According to r²SCAN, MgPd$_2$Sn$_2$ in P$\bar{4}$m2 has a transport spin polarisation P$_t$ (negative for minority spin) of 0.0 %.
At the r²SCAN+rVV10 level, Rb2Lu2HfO6 in C2/m shows an average volume per atom of 16.9 Å3/atom.
According to r²SCAN+rVV10, Na$_4$Te$_{20}$Tl$_{15}$ in C2 has a theoretical band gap E$_g$ of 0.00 eV.
According to r²SCAN, CdLi$_2$Pd in Fm$\bar{3}$m has a formation energy from the elements of -0.35 eV atom⁻¹.
According to r²SCAN+rVV10, Ba$_2$Hg$_2$Sr in P4/mbm has a width of the hyperbolic energy window of 0.00 eV, a chroma √(a*² + b*²) of 11, a lightness L* of 83, an a* value of -1, a colour coordinate b* of 11 and a minimum plasma frequency over polarization directions of 2.61 eV.
At the r²SCAN+rVV10 level, ClRbTl in Pmma shows a formation energy from the elements of -1.42 eV atom⁻¹.
According to r²SCAN+rVV10, Sb$_2$SrZn in Pnma has a ρ$_{calc}$ of 5.96 g/cm3, a signed distance to the hull of all other phases (positive above) of -13 meV atom⁻¹, an energy of cohesion of 3.00 eV atom⁻¹ and a DOS at E$_F$ of 0.05 per eV per atom.
According to isotropic Eliashberg theory in PBEsol, OTi$_3$ in P6$_3$22 has an isotropic Migdal–Eliashberg critical temperature of 3.1 K.
According to r²SCAN+rVV10, C$_2$ClLa$_2$ in C2/c has a formation energy from the elements of -1.19 eV atom⁻¹.
According to r²SCAN, TlCaI3 in Cmcm has a m*$_{DOS}$,e of 0.58 m0, an electron effective mass in the lightest direction of 0.38 m0, a m*$_e$ along the heaviest axis of 0.93 m0, a CB to CB+1 separation ΔE at the CBM k-point of 0.47 eV, a hole DOS mass of 4.15 m0 and a hole effective mass in the lightest direction of 1.41 m0.
At the r²SCAN level, Pt2SeS in P-4m2 shows a theoretical band gap E$_g$ of 0.53 eV.
According to HSE06, F$_7$NNb$_2$ in Ima2 has a theoretical direct gap E$_g$^dir of 2.89 eV.
At the r²SCAN level, Cu$_2$I$_2$NaSr$_2$ in P$\bar{6}$m2 shows a formation energy from the elements of -0.88 eV atom⁻¹.
According to HSE06, CaNb2O4 in Pbcm has a theoretical band gap E$_g$ of 2.14 eV.
At the HSE06 level, CaCl$_6$GeK$_2$ in Fm$\bar{3}$m shows a theoretical band gap E$_g$ of 4.67 eV.
According to r²SCAN, of the electrons alone, at long wavelengths, AuC$_3$N$_3$Zn in Ima2 has a n of 1.538 and a birefringence δ of 0.213.
According to r²SCAN, DyCu4In in F-43m has a ρ$_{calc}$ of 9.60 g/cm3 and a DOS at E$_F$ of 0.04 per eV per atom.
At the HSE06 level, RbTlI4 in I4mm shows a theoretical direct gap E$_g$^dir of 2.34 eV.
At the r²SCAN, from the optical spectrum level, CaPdSb in F$\bar{4}$3m shows an intraband plasma frequency of 4.68 eV.
According to r²SCAN, Li$_2$PdPt in P$\bar{3}$m1 has an average volume per atom of 13.6 Å3/atom.
At the r²SCAN level, NaAs4O6Cl in C2/m shows an ε$_∞$ of 3.57.
At the r²SCAN level, AuNSr$_2$ in Cmcm shows a ρ$_{calc}$ of 6.83 g/cm3, a signed distance to the hull of all other phases (positive above) of 3 meV atom⁻¹ and a DOS at E$_F$ of 0.08 per eV per atom.
According to r²SCAN+rVV10, KTe$_3$Tl in Imm2 has an average volume per atom of 34.9 Å3/atom.
At the r²SCAN level, Mo5NiGe2 in I4/mcm shows a formation energy from the elements of -0.08 eV atom⁻¹.
According to r²SCAN, La2IrI in R-3m has a resistivity ρ at 300 K of 77.5 μΩ cm.
According to r²SCAN, CaGeP$_2$S$_6$ in Pc has a magnetic moment of 0.00 μB per atom.
At the r²SCAN level, H-BLaO$_3$ in P2$_1$/m shows a magnetic moment of 0.00 μB per atom.
At the r²SCAN level, Cs$_2$F$_4$Hg in I4/mmm shows an ε$_∞$ of 2.55, a lowest Γ-point optical vibrational wavenumber of 48 cm-1 and a top of the phonon spectrum at Γ with the LO–TO correction applied of 380 cm-1.
According to r²SCAN, CaTiN2 in P4/nmm has a formation energy from the elements of -1.62 eV atom⁻¹.
According to HSE06, IO$_5$TaW in Cm has a theoretical direct gap E$_g$^dir of 1.58 eV.
According to HSE06+D3, GeI$_4$Sn in Pm has a formation energy from the elements of -0.38 eV atom⁻¹.
At the HSE06 level, sillimanite (Al$_2$O$_5$Si) shows a static relative permittivity of 7.0. When it is measured, the static permittivity is 11 (sillimanite, 298 K).